Computed values

MACE-MPA-0 (machine-learned potential) run on lanthanum aluminate (Imma, no. 74) finished: energy relative to the Pm-3m structure = -6.93 meV/atom